Computed values

At the HSEsol level, the (100) facet of Cs2UO4 (I4/mmm, #139) (10.9 Å thick film) shows a CBM depth below vacuum of 1.2 eV.